We ran PET-OMAD-S (machine-learned potential) on hexagonal WTiSi<sub>2</sub> (P-6m2) and found that its bulk modulus is 175 GPa. When a neutral Te vacancy in Ti5Te4 (I4/m) (27-atom cell, Te-rich) is calculated with DFT (LDA) (remark: doubtful: it includes the strain energy of another functional's geometry), the formation energy E<sub>f</sub> is 4.20 eV. When the v<sub>Ge</sub><sup>0</sup> defect (site 1 of 4) in rhombohedral SnSi<sub>3</sub>Ge<sub>4</sub> (R3m) (relative to the pure elements, supercell of 32 atoms) is calculated with DFT-PBE (remark: doubtful: it includes the strain energy of another functional's geometry), the formation energy E<sub>f</sub> is 2.10 eV. When the (0001) face of low quartz (SiO<sub>2</sub>) (slab thickness = 5.4 Å) is calculated with PBEsol+D3, the VBM depth below vacuum is 8.26 eV. When SiO2 (amorphous) is measured, the ionisation energy is 9.4 eV.